First-principles data

compound  symmetry  system  theory  remark  result
CsCu2Cl3  No. 63  +1.6% equibiaxial strain in (001)  r2SCAN  -  energy relative to the unstrained cell 0.494 meV/atom; mean in-plane stress, positive in tension 0.254 GPa
tetragonal hafnium oxide  -  -3% equibiaxial strain in (001)  MACE-MPA-0 (machine-learned potential)  -  energy relative to the unstrained cell 38.78 meV/atom; mean in-plane stress, positive in tension -19.23 GPa
MgZnTe2  No. 160  -0.5% uniaxial strain parallel to [11-20]  MACE-MPA-0 (machine-learned potential)  -  energy relative to the unstrained cell 0.114 meV/atom; uniaxial stress, positive in tension -0.227 GPa
CdHg2ZnS4  Cm  +1.5% shear strain between [010] and [100]  PET-MAD-S 1.6 (machine-learned potential)  -  energy relative to the unstrained cell 0.233 meV/atom; shear stress 0.203 GPa
Ta3VO10  No. 6  (001) plane strained biaxially by +2%, remaining dimensions unchanged  PBE  -  energy relative to the unstrained cell 10.39 meV/atom; mean in-plane stress, positive in tension 6.010 GPa
Ga3Al3NAs5  No. 25  -1.6% equibiaxial strain in (001)  GFN1-xTB (tight binding)  -  energy relative to the unstrained cell 3.254 meV/atom; mean in-plane stress, positive in tension -1.611 GPa
GaAlAsSb  P3m1  +1.6% biaxial strain in the (0001) plane  PBE  -  energy relative to the unstrained cell 5.194 meV/atom; mean in-plane stress, positive in tension 1.948 GPa
La2Pt3Pd3  No. 115  (100) plane strained biaxially by +2%, remaining dimensions unchanged  PET-OMAD-S (machine-learned potential)  -  energy relative to the unstrained cell -2.387 meV/atom; mean in-plane stress, positive in tension -0.786 GPa
hexagonal gallium nitride  -  +3% equibiaxial strain in (11-20)  MACE-MPA-0+D3(BJ) (machine-learned potential)  -  energy relative to the unstrained cell 22.42 meV/atom; mean in-plane stress, positive in tension 10.27 GPa
orthorhombic tridymite (SiO2)  C2221  -3% uniaxial strain along [010]  PET-OMAD-S (machine-learned potential)  -  energy relative to the unstrained cell 2.466 meV/atom; uniaxial stress, positive in tension -1.501 GPa
Fe2CoNi  No. 47  +2% equibiaxial strain in (001)  PET-OMat-S (machine-learned potential)  -  energy relative to the unstrained cell -6.413 meV/atom; mean in-plane stress, positive in tension -0.024 GPa
BaSrHfSnO6  No. 47  +0.8% uniaxial strain parallel to [010]  PET-OMAD-S (machine-learned potential)  -  energy relative to the unstrained cell 0.631 meV/atom; uniaxial stress, positive in tension 1.834 GPa
InAlPAs  No. 156  -1% equibiaxial strain in (0001)  GFN1-xTB (tight binding)  -  energy relative to the unstrained cell 1.962 meV/atom; mean in-plane stress, positive in tension -1.335 GPa
Cu2InGaO4  No. 12  -1% uniaxial strain parallel to [001]  PET-OMAD-S (machine-learned potential)  -  energy relative to the unstrained cell 0.579 meV/atom; uniaxial stress, positive in tension -1.566 GPa
Zr3Si3N8  R3  +1% uniaxial strain along [0001], other dimensions held  MACE-MPA-0+D3(BJ) (machine-learned potential)  -  energy relative to the unstrained cell 0.981 meV/atom; uniaxial stress, positive in tension 2.677 GPa
PdPbBi  No. 107  +1.5% equibiaxial strain in (001)  LDA (VWN)  doubtful: it includes the strain energy of another functional's geometry  energy relative to the unstrained cell 10.55 meV/atom
rhombohedral antimony  -  (0001) plane strained biaxially by +2%, remaining dimensions unchanged  LDA  -  energy relative to the unstrained cell 9.069 meV/atom; mean in-plane stress, positive in tension 2.436 GPa
AgIn2Sn2  I4/mmm  -1% uniaxial strain along [110]  PET-OMAD-S (machine-learned potential)  -  energy relative to the unstrained cell 0.151 meV/atom; uniaxial stress, positive in tension -0.193 GPa
zircon (ZrSiO4)  -  +1.5% uniaxial strain parallel to [001]  rigid-ion Morse (force field)  -  energy relative to the unstrained cell 2.958 meV/atom; uniaxial stress, positive in tension 5.702 GPa
zincblende zinc sulfide  -  -1.5% equibiaxial strain in (001)  PBE+D3(BJ)  -  energy relative to the unstrained cell 3.040 meV/atom; mean in-plane stress, positive in tension -1.374 GPa
CsLiSnN2  No. 115  -0.5% equibiaxial strain in (001)  PET-OMat-S (machine-learned potential)  -  energy relative to the unstrained cell 0.387 meV/atom; mean in-plane stress, positive in tension -0.631 GPa
NaLiCu2O4  No. 2  +1% equibiaxial strain in (010)  PBE  -  energy relative to the unstrained cell 0.588 meV/atom; mean in-plane stress, positive in tension 1.114 GPa
Fe4CoPtNi4  No. 6  +3% equibiaxial strain in (001)  EAM (force field)  -  energy relative to the unstrained cell 18.14 meV/atom; mean in-plane stress, positive in tension 7.759 GPa
B20 MnSi  P213  -0.8% uniaxial strain along [111]  MACE-MPA-0 (machine-learned potential)  -  energy relative to the unstrained cell 0.678 meV/atom; uniaxial stress, positive in tension -2.300 GPa
AlVC2  No. 156  +1% uniaxial strain parallel to [0001]  PET-OMat-S (machine-learned potential)  -  energy relative to the unstrained cell 0.687 meV/atom; uniaxial stress, positive in tension 2.107 GPa
Sc2TaNbO8  No. 3  -0.75% uniaxial strain parallel to [001]  SevenNet-0 (machine-learned potential)  -  energy relative to the unstrained cell 0.407 meV/atom; uniaxial stress, positive in tension -1.434 GPa
InGaAlN3  Cc  -1.2% biaxial strain in the (100) plane  PET-OMAD-S (machine-learned potential)  -  energy relative to the unstrained cell 3.510 meV/atom; mean in-plane stress, positive in tension -3.783 GPa
Na2TiO3  No. 15  -0.5% uniaxial strain parallel to [001]  PET-OMAD-S (machine-learned potential)  -  energy relative to the unstrained cell 0.149 meV/atom; uniaxial stress, positive in tension -0.852 GPa
silver aluminum sulfide (AgAlS2)  No. 156  -1% uniaxial strain parallel to [1-100]  PET-MAD-S 1.6 (machine-learned potential)  -  energy relative to the unstrained cell 0.522 meV/atom; uniaxial stress, positive in tension -0.953 GPa
NiZnGa4  C2/m  -0.75% biaxial strain in the (001) plane  PBEsol  doubtful  energy relative to the unstrained cell 0.865 meV/atom
La2IrAuSi2  No. 44  -1.5% uniaxial strain parallel to [100]  PET-OMAD-S (machine-learned potential)  -  energy relative to the unstrained cell 0.895 meV/atom; uniaxial stress, positive in tension -0.805 GPa
rutile vanadium dioxide  -  +2% equibiaxial strain in (001)  MACE-MPA-0 (machine-learned potential)  -  energy relative to the unstrained cell 5.134 meV/atom; mean in-plane stress, positive in tension 3.021 GPa